Calculated properties

## L12 Pt3Sn (Pm-3m)
BEEF-vdW results
lowest optical phonon frequency at Γ (imaginary shown as negative): 82.21 cm-1